Calculated properties

Within r2SCAN+U, MnIrO4 [I41md] is found to have a ρ of 8.49 g/cm3 and a total DOS at the Fermi energy of 0.305 per eV per atom. Within r2SCAN+rVV10, orthorhombic NbWS4 [Pmma] is found to have a ρ of 5.94 g/cm3, an atomization energy per atom of 5.63 eV per atom and a total DOS at the Fermi energy of 0.384 per eV per atom. rhombohedral TaNb8Ge [R-3m] was studied in r²SCAN, where its ρ equals 9.35 g/cm3, its formation energy ΔE_cp relative to the most competing phases equals 75 meV atom⁻¹, its atomization energy per atom equals 6.41 eV per atom and its total DOS at the Fermi energy equals 0.97 per eV per atom. monoclinic CaBiO(PO4) [P21/c] was studied in r2SCAN+rVV10, where its ρ equals 5.14 g/cm3, its formation energy ΔE_cp relative to the most competing phases equals 31 meV atom⁻¹ and its atomization energy per atom equals 5.36 eV per atom. NbMn6AlC2 [Fm-3m] was studied in r²SCAN, where its ρ equals 6.35 g/cm3, its formation energy ΔE_cp relative to the most competing phases equals 146 meV atom⁻¹, its atomization energy per atom equals 4.56 eV per atom and its total DOS at the Fermi energy equals 0.32 per eV per atom. Within r²SCAN, trigonal YScZrO5 [P31m] is found to have a ρ of 5.01 g/cm3, a formation energy ΔE_cp relative to the most competing phases of 10 meV atom⁻¹ and an atomization energy per atom of 7.34 eV per atom. monoclinic ZnAl2TaS6 [P21/c] was studied in r2SCAN+rVV10, where its ρ equals 4.15 g/cm3, its formation energy ΔE_cp relative to the most competing phases equals 55 meV atom⁻¹, its atomization energy per atom equals 4.76 eV per atom and its total DOS at the Fermi energy equals 0.13 per eV per atom. CsCl-type VRu was studied in r²SCAN, where its ρ equals 9.38 g/cm3, its formation energy ΔE_cp relative to the most competing phases equals 16 meV atom⁻¹, its atomization energy per atom equals 5.80 eV per atom and its total DOS at the Fermi energy equals 0.97 per eV per atom. Within r2SCAN+rVV10, tetragonal Ni4AgZn4Al [P4/m] is found to have a ρ of 8.57 g/cm3, a formation energy ΔE_cp relative to the most competing phases of 31 meV atom⁻¹, an atomization energy per atom of 3.60 eV per atom and a total DOS at the Fermi energy of 0.43 per eV per atom. Within r²SCAN, trigonal Ti8Si [P-3m1] is found to have a ρ of 4.61 g/cm3, a formation energy ΔE_cp relative to the most competing phases of 53 meV atom⁻¹, an atomization energy per atom of 4.87 eV per atom and a total DOS at the Fermi energy of 0.56 per eV per atom. Within r²SCAN, TiTaN3 [Amm2] is found to have a ρ of 7.40 g/cm3, a formation energy ΔE_cp relative to the most competing phases of 40 meV atom⁻¹ and an atomization energy per atom of 6.84 eV per atom. Within r²SCAN, NiSi9 [P-3] is found to have a ρ of 2.78 g/cm3, a formation energy ΔE_cp relative to the most competing phases of 127 meV atom⁻¹, an atomization energy per atom of 4.64 eV per atom and a total DOS at the Fermi energy of 0.14 per eV per atom. tetragonal Mn2FeCo [P4/nmm] was studied in r²SCAN, where its ρ equals 7.57 g/cm3, its formation energy ΔE_cp relative to the most competing phases equals 76 meV atom⁻¹, its atomization energy per atom equals 4.06 eV per atom and its total DOS at the Fermi energy equals 0.61 per eV per atom. Within r2SCAN+rVV10, tetragonal YBiHfO5 [P4mm] is found to have a ρ of 6.89 g/cm3, a formation energy ΔE_cp relative to the most competing phases of 175 meV atom⁻¹ and an atomization energy per atom of 6.43 eV per atom. Within r²SCAN, hexagonal YTi3N5 [P63/mmc] is found to have a ρ of 4.89 g/cm3, a formation energy ΔE_cp relative to the most competing phases of 216 meV atom⁻¹ and an atomization energy per atom of 6.25 eV per atom. Within r²SCAN, cubic Laves phase TiCo2 is found to have a ρ of 7.36 g/cm3, a formation energy ΔE_cp relative to the most competing phases of 48 meV atom⁻¹, an atomization energy per atom of 4.94 eV per atom and a total DOS at the Fermi energy of 0.72 per eV per atom.